DFT results

| formula | system | functional | remark | result |
|---|---|---|---|---|
| gas-phase reaction B(OEt)3 + NH3 → B(NH2)(OEt)2 + EtOH | - | transition-state theory on r²SCAN-D4//PBE0-D3(BJ) | not checked against measurements; the barrier from the reactants' complex may be much higher | log10 k_eff (s⁻¹) per molecule at 100 Pa co-reactant pressure and 200 °C -8.3; log10 k_eff (s⁻¹) per molecule at 100 Pa co-reactant pressure and 300 °C -6.4; log10 k_eff (s⁻¹) per molecule at 100 Pa co-reactant pressure and 400 °C -5.1 |
| non-crystalline Ga-Zn oxide of metal composition Ga:Zn = 1:5 | Zn atom (bonded to 4 O; 2.41 Å from the defect) at interstitial H (charge -1; as a hydroxyl; nearest metals Zn at 2.4 Å, Zn at 2.4 Å, Zn at 2.6 Å, Zn at 2.6 Å and Zn at 3.3 Å) | HSE06 on r²SCAN geometries | such values missed their lab check; a learned potential made the glass; it may ionize in a larger cell; metals trap two of the electrons, and in HSE06 such forms are almost never as stable as charge +1; includes a lasting rearrangement of the glass | ⁶⁷Zn quadrupolar coupling constant C_Q -22.6 MHz |
| AlH(N(CH3)3) adsorbed on Al-terminated θ-CuAl2(001) | - | rev-vdW-DF2 | this method missed its lab check | formation energy w.r.t. Al(s) + CH4(g) + NH3(g) + H2(g) 1.64 eV |
| low-density a-InGaZnO4 (ρ = 5.53 g/cm³) | In atom (bonded to 6 O; 3.49 Å from the defect) at an O vacancy (charge 0; the missing O was bonded to 2 In and 1 Ga; nearest metals In at 1.5 Å, Ga at 1.7 Å, In at 2.5 Å, Zn at 3.2 Å and In at 3.5 Å) | r2SCAN | such values missed their lab check, which had only other elements; a learned potential made the glass; the sign means little, as η is near 1 | ¹¹⁵In NMR quadrupolar coupling parameter C_Q -116 MHz; EFG asymmetry parameter η 1 |
| hydroxylated α-cristobalite SiO2(101) (single silanols, 4.9 OH/nm²) | band of the antisymmetric N-C stretch of CH3 bonded to N (mixed with the rock of CH3 bonded to N; skeletal bend at Si bonded to two C, N and O; one mode per cell) at the reacting site after the step O-H* + SiMe2(NMe2)2 → O-SiMe2(NMe2)* + HNMe2, 1.6 nm² cell | r²SCAN+rVV10 | not checked against measurements; the product may have lower forms | surface-normal component of the infrared intensity per cell 1.8 km/mol |
| amorphous In-Zn oxide (In:Zn = 1:1) | Zn atom (bonded to 4 O; 3.26 Å from the defect) at an O vacancy holding one H (charge +1; as H on metal; the missing O was bonded to 3 In and 1 Zn; nearest metals In at 2.0 Å, In at 2.3 Å, In at 2.5 Å, Zn at 2.6 Å and Zn at 2.6 Å) | r2SCAN | such values missed their lab check; a learned potential made the glass | ⁶⁷Zn quadrupolar coupling constant C_Q -19.7 MHz; EFG asymmetry parameter η 0.52 |
| acetone adsorbed on bare monoclinic WO3(001) | coverage 0.92 per nm², intact | rev-vdW-DF2//r²SCAN+rVV10 | - | E_slab+ads − E_slab − E_ads,free -1.18 eV |
| amorphous oxide with a metal composition of In:Ga:Zn = 1:1:2 | O atom (of a hydroxyl; neighbours Ga at 2.07 Å (which has 5 O), In at 2.21 Å (6 O), In at 2.46 Å (5 O); H at 0.986 Å; 0.99 Å from the defect) at interstitial H (charge -1; as a hydroxyl; nearest metals Ga at 2.5 Å, In at 2.7 Å, Ga at 2.8 Å, In at 3.0 Å and Zn at 3.1 Å) | LAK on r²SCAN geometries | such values missed their lab check; a learned potential made the glass; the structure isn't a minimum in HSE06; metals trap two of the electrons, and in HSE06 such forms are almost never as stable as charge +1; includes a lasting rearrangement of the glass | ¹⁷O quadrupole coupling constant (C_Q) -5.20 MHz; EFG asymmetry parameter η 0.42 |
| CH2OH* → HCHO* + H* on the Si/Ti-terminated C54-TiSi2(131) surface (lattice parameters a < b < c) | - | RPBE//rev-vdW-DF2 | not checked against measurements | reaction energy with each species adsorbed separately -0.59 eV |
| cubic STO | phosphorus dopant on a titanium site (P_Ti) | HSE06 | this method missed its lab check | most positive stable charge state 1 e; lowest thermodynamically stable charge state 0.00 e |
| otherwise H-covered Si(001)-2×1 with rebonded SB steps | reaction SnH4(g) → SnH3* + H* (dissociative adsorption) at two neighbouring rebonded atoms at a step's foot (bare Si and bare Si), 4.73 nm² cell | ωB97M-V//r²SCAN+rVV10 | not checked against measurements | E_rxn (product vs. separated reactants) -3.14 eV |
| an adatom of K on free-standing monolayer 2H-MoSe2 | - | HSE06 | depends on the cell's size; such values missed their lab check | E(1+/0) - E_VBM 1.55 eV; E_CBM - E(1+/0) 0.43 eV; (+1/0) charge transition level relative to the vacuum level -4.18 eV |